Calculated properties

DFT (r2SCAN) gives trigonal Hf4Bi2AsP (P-3m1) a formation energy of -0.82 eV per atom.

DFT (r2SCAN) predicts that skutterudite NdPt4Ge12 has a states at the Fermi level of 0.53 per eV per atom.

r2SCAN+rVV10 predicts that monoclinic Ba2ErCl7 (P2_1/c) has a shear modulus of 16.5 GPa, a Young's modulus of 43.1 GPa, a Poisson ratio of 0.31, a density of 4.20 g/cm³, a hydrostatic bulk modulus of 36.6 GPa and a universal anisotropy index of 0.16.

DFT (r2SCAN) predicts that triclinic La3PtCu (P-1) has a mean Bader basin volume (La) of 28.8 Å³, a mean Bader basin volume (Pt) of 32.1 Å³ and a mean Bader basin volume (Cu) of 26.8 Å³.